| Compound | Symmetry | System | Theory | Result |
|---|---|---|---|---|
| triclinic KB3S5 | P1 | +2.4% uniaxial strain along [010] | r2SCAN | energy relative to the unstrained cell 4.672 meV/atom; uniaxial stress, positive in tension 2.990 GPa |
| NbWSSe3 | P3m1 | +0.8% biaxial strain in the (0001) plane | LDA | density of states within about 0.2 eV of the Fermi level 0.519 states/eV per atom |